Simulation summary

Zr₃SnP in Cmcm | r2SCAN | electric field gradient Vzz at Sn -2.76 ×10²¹ V/m² | EFG asymmetry parameter η at the Sn site 0.26 | electric field gradient Vzz at P -1.46 ×10²¹ V/m² | EFG asymmetry parameter η at the P site 0.16
TiAl3-type Pd₃Tl | r2SCAN | electric field gradient Vzz at Tl -3.72 ×10²¹ V/m² | EFG asymmetry parameter η at the Tl site 0.00